{"formula": "BCNH glass (atomic ratio B:C:N:H = 19:61:8:12, 2.647 g/cm3)", "xc": "r2SCAN+rVV10", "remark": "a learned potential made the glass; the glass is under strong stress; this method failed its lab check; its conductivities tend to be low", "AF thermal conductivity at 300 K [W/(m·K)]": 1.84, "thermal diffusivity a (T = 300 K) [mm²/s]": 0.861}